Computed values

Boltzmann equation in r2SCAN, with Cs's mass set to 39.1 run on Cs2K2Cd3O5 [P-1], temperature: 300, mass of: Cs, mass: 39.1 finished: average lattice thermal conductivity at room temperature (BTE, r2SCAN) with the atomic mass of one element changed = 1.16 W m⁻¹ K⁻¹, phonon thermal conductivity κph in the highest-κ direction at room temperature, from the Boltzmann equation with r2SCAN and a modified mass for one element = 1.40 W m⁻¹ K⁻¹, minimum over directions of the lattice thermal conductivity κl at room temperature from r2SCAN Boltzmann transport with mass substitution on one element = 0.96 W m⁻¹ K⁻¹, κ_lat anisotropy ratio (max/min) at room temperature from the r2SCAN phonon BTE with mass substitution on a single element = 1.46, κ_lat (avg., isotopically pure, 300 K, r2SCAN-BTE, mass of one element modified) = 1.16 W m⁻¹ K⁻¹, average frequency-normalised phonon broadening at room temperature from Boltzmann transport in r2SCAN with a modified mass for one element = 5.18 %
r2SCAN+U run on Mn2V3O8 [P4_332] finished: E_f = -2.3 eV atom⁻¹
r2SCAN+rVV10 run on Sr2Au3Bi [Fmmm] finished: E_f = -0.8 eV atom⁻¹
r²SCAN run on Pr6MoO12 [R-3] finished: E_f = -3.3 eV atom⁻¹
r2SCAN+U run on Ba2AlV2F11 [P3_2] finished: magnetic moment = 0.0 Bohr magnetons per atom
r²SCAN run on ScPtCu2 [I4/mmm] finished: r2SCAN electron-phonon resistivity at room temperature in the lowest-resistivity direction = 9.15 uOhm cm
r2SCAN+U run on Cu2Cd3(AsO4)4 [P1] finished: volume = 14 Å³ per atom
r²SCAN run on CsZnScS3 [Cmcm] finished: ρ_calc = 3.73 g/cc, energy above the lowest-energy combination of other phases = -19 meV/atom, E_coh per atom = 4.18 eV atom⁻¹
r²SCAN run on Ca2Pd2In [C2/c] finished: minimum eigenvalue of the electron-phonon resistivity tensor ρe-ph at room temperature = 12.28 uOhm cm
HSE run on ZnAs [Pbca] finished: calculated minimum direct band gap = 1.37 eV
HSE06+D3 run on K3Ca(HPO4)(PO4) [Cm] finished: magnetic moment = 0.0 Bohr magnetons per atom
strained cells' stresses (r2SCAN+rVV10) run on tetraindium tritelluride [Pnnm] finished: input longitudinal modulus for the AMSET calculation = 54 GPa
r2SCAN+rVV10 run on Na2PdS2 [Cmc21], (010) surface finished: E_surf = 0.7 J/m2
G0W0@r2SCAN, with spin-orbit coupling where it matters, averaged at 300 K, over all directions run on Cs5Te3 [I4/m] finished: ⟨mh*⟩ (G₀W₀) = 7.509 m_0
HSE run on CaAs2O6 [P-31m] finished: calculated minimum direct band gap = 6.01 eV, calculated band gap with SOC = 5.71 eV
r²SCAN run on YZr3Al8 [R3m] (remark: the magnetic order is undecided) finished: magnetic moment = 0.0 Bohr magnetons per atom
G0W0@r2SCAN run on SrCa2Si2As4 [C2/c] finished: onset energy of fast electron-initiated impact ionization (G0W0) = 5.47 eV, G0W0 quasiparticle lifetime of electrons 15 eV above the conduction band minimum = 0.42 fs, calculated G0W0 quasiparticle gap used in the ionisation rate calculation = 1.88 eV
r²SCAN run on SrAl2O4 [P21] finished: high-frequency dielectric constant ε∞ (r2SCAN) = 2.77
r²SCAN run on SrAu4Zn6 (11-21) surface [P-6m2] finished: E_surf = 0.9 J/m2
G0W0@r2SCAN, before the exciton run on Ra4Zr3TiO12 [P4/mmm] finished: calculated fundamental gap from G0W0 without electron–hole interaction = 3.50 eV
HSE run on TaIBr4 [Pmmn] finished: calculated energy band gap = 3.0 eV
HSE run on ZnAu2SnSe4 [I-4] finished: calculated energy band gap = 0.0 eV
r²SCAN run on Rb2SiS3 [C2/m] finished: ρ_calc = 2.72 g/cc, energy above the lowest-energy combination of other phases = -40 meV/atom, E_coh per atom = 3.82 eV atom⁻¹
r2SCAN+rVV10 run on TlBiP2Se6 (100) surface [P2_1/c] finished: VBM depth below vacuum = 5.7 eV
r²SCAN run on Ho6ErS8 [Fm-3m] finished: volume = 22 Å³ per atom
spin-polarised G0W0@r2SCAN (with PBEsol+U's spin-orbit coupling added) run on CuMnO2 [C2/m], start: r²SCAN finished: Eg (r²SCAN+G₀W₀+SOC) = 1.60 eV, exchange splitting of the conduction band edge from G0W0 on top of r2SCAN including spin-orbit coupling = 0.00 eV, energy of the lowest unoccupied d level above the conduction band minimum (G0W0 on r2SCAN, with SOC) = 0.00 eV
r²SCAN run on MoAl5 [R-3c] finished: incompressibility = 132 GPa
HSEsol run on chalcopyrite CuBSe2 [I-42d] finished: E_f = -0.3 eV atom⁻¹
r²SCAN run on A15 trimolybdenum silicide [Pm-3n] finished: spectral bandwidth of optical hyperbolicity = 0.00 eV, chroma in the L*a*b* color space = 1, CIE L* = 81, redness (a*) = 0.00, CIE 1976 colour parameter b* = -1, smallest principal plasma frequency ħω_p = 5.85 eV
ensemble Monte Carlo (on r2SCAN's valleys corrected by HSE06) run on AgMg2GaS4 [I-42m] finished: average electron velocity over the first 50 nm at 100 kV/cm = 1.69 10⁷ cm/s, drift velocity of electrons in an electric field of 100 kV/cm = 1.80 10⁷ cm/s
the Boltzmann equation for a metal (on r2SCAN's electron-phonon coupling, with PBEsol's spin-orbit correction) run on V2IrC [P63/mmc] finished: electron mean free path λ at room temperature (r2SCAN, with any SOC correction) = 5.0 nm, ρph(300 K) = 22.22 uOhm cm, ρ(300 K) for 8 nm × 8 nm wire (r2SCAN, SOC-corrected where applicable) = 27.5 uOhm cm, Drude momentum relaxation time of electrons at room temperature in r2SCAN, with any spin-orbit coupling correction included = 10.9 fs, resistivity anisotropy ρ_max/ρ_min (r2SCAN, with any spin-orbit correction) = 1.58, r2SCAN electron-phonon resistivity at room temperature in the lowest-resistivity direction, including any SOC correction = 19.51 uOhm cm
BSE on r2SCAN run on LuBi2O4Br [P4/mmm] finished: O K-edge linear dichroism = 1.19 Mb, BSE core-exciton binding energy of the first O K-edge peak = -1.3 eV